Simulation summary

- amorphous oxide with a metal composition of In:Ga:Zn = 3:1:2, Ga atom (with a share of the trapped electrons; neighbours O at 1.90, 1.91 and 1.92 Å; nearest metal In at 2.63 Å; 1.53 Å from the defect) at an O vacancy with one H 2.8 Å away (charge -1; as H on metal; the missing O was bonded to 1 In, 1 Ga and 2 Zn; the metals nearest to the vacant site are Ga at 1.5 Å, In at 1.8 Å, Zn at 2.7 Å, Zn at 2.9 Å and Zn at 3.0 Å): LAK ΔSCF on r2SCAN geometries (remark: not checked against measurements; a learned potential made the glass; it may ionize in a larger cell; metals trap two of the electrons, and in HSE06 such forms are almost never as stable as charge +1; without the cell's charged background, about 0.2 eV higher per unit of positive charge) ΔEB(Ga 2p) with respect to the pristine-film Ga average -0.72 eV
- SiO2/Al0.25Ga0.75N (polar faces), Ga atom (bonded to 3 N at 1.90 to 1.96 Å and 1 F at 1.99 Å; bonded to the added F; 0.9 Å into the Al0.25Ga0.75N from the interface at the metal face (0001) of Al0.25Ga0.75N) at a Ga dangling bond (backed by three N) with added F (charge 0; 0.2 Å into the Al0.25Ga0.75N from the interface at the metal face (0001) of Al0.25Ga0.75N) in a stack: HSE06 ΔSCF (remark: atoms' shifts narrowly missed their lab check; one small model of the interface) Ga 2p chemical shift relative to the same atom in the absence of the defect 1.13 eV
- zinc-blende GaAs [F-43m], Cd on Ga's site, charge -1, atom: Ga with 4 As at 2.41 to 2.47 Å, 4.0 Å from the defect: HSE06 ΔSCF on r2SCAN geometries (remark: such values missed their lab check, which had only other elements; one k-point can split like atoms by about 0.3 eV) Ga 2p core-level shift relative to the perfect crystal -0.28 eV
- a-Ga2O3, Ga atom (neighbours O at 1.85, 1.88 and 1.88 Å; H at 1.66 Å; nearest metal Ga at 2.97 Å; 1.66 Å from the defect) at an O vacancy holding two H (charge 0; as two H on metals; the missing O was bonded to 3 Ga; nearest metals Ga at 1.8 Å, Ga at 1.9 Å, Ga at 2.0 Å, Ga at 2.8 Å and Ga at 3.2 Å): HSE06 ΔSCF on r2SCAN geometries (remark: not checked against measurements; a learned potential made the glass) ΔEB(Ga 2p) with respect to the pristine-film Ga average 0.09 eV
- amorphous Ga-Zn oxide (Ga:Zn = 5:1), Ga atom (with a share of the trapped electrons; neighbours O at 1.88, 1.91 and 1.96 Å; nearest metal Zn at 2.36 Å; 3.47 Å from the defect) at interstitial H (charge -1; as a hydroxyl; nearest metals Zn at 2.2 Å, Ga at 2.6 Å, Ga at 2.7 Å, Ga at 2.8 Å and Ga at 2.9 Å): LAK ΔSCF on r2SCAN geometries (remark: not checked against measurements; a learned potential made the glass; metals trap two of the electrons; includes a lasting rearrangement of the glass; without the cell's charged background, about 0.2 eV higher per unit of positive charge) ΔEB(Ga 2p) with respect to the pristine-film Ga average -0.59 eV
- amorphous InGaZnO4 cooled from the melt at 3 K/ps, random atom, in the absence of defects: LAK ΔSCF on r2SCAN geometries (remark: not checked against measurements; a learned potential made the glass) average Ga 2p chemical shift from the mean gallium binding energy in the defect-free film (16 sites) -0.07 eV, Ga 2p core-level binding energy shift relative to the Ga average in the defect-free film (minimum over 16 sites) -0.54 eV, Eb(Ga 2p, highest of 16 sites) − Eb(Ga 2p, defect-free film mean) 0.41 eV, 1σ spread of the Ga 2p core-level binding-energy shift over 16 sites 0.25 eV, avg. ΔBE(Ga 2p) (13 sites bonded to 4 O, vs. mean Ga BE of the defect-free film) -0.11 eV
- amorphous InGaZnO4 with an amorphous HfO2 overlayer, Ga atom (bonded to 5 O at 1.88 to 2.05 Å; 2.4 Å from the defect's centre; 2.6 Å into the amorphous InGaZnO4 from the interface) at an O vacancy (charge +2; 0.9 Å into the amorphous InGaZnO4 from the interface) in a stack: PBEsol ΔSCF on HSE06 geometries (remark: atoms' shifts narrowly missed their lab check; one small model of the interface; includes a wider rearrangement of the stack) Ga 2p CLS vs. mean BE inside defect-free a-InGaZnO4 0.35 eV, initial-state contribution to the Ga 2p core-level shift relative to the mean line position inside defect-free amorphous InGaZnO4 0.34 eV, core-hole relaxation contribution to the Ga 2p chemical shift vs. the defect-free a-InGaZnO4 interior average 0.01 eV
- amorphous oxide with a metal composition of In:Ga:Zn = 3:2:1, Ga atom (neighbours O at 1.87, 1.87 and 1.95 Å; H at 1.61 and 2.00 Å; nearest metal Zn at 3.17 Å; 1.61 Å from the defect) at an O vacancy holding two H (charge 0; as two H on metals; the missing O was bonded to 1 In, 1 Ga and 1 Zn; nearest metals Ga at 1.8 Å, Zn at 1.9 Å, In at 2.2 Å, Ga at 3.2 Å and Ga at 3.5 Å): HSE06 ΔSCF on r2SCAN geometries (remark: not checked against measurements; a learned potential made the glass) ΔEB(Ga 2p) with respect to the pristine-film Ga average -0.14 eV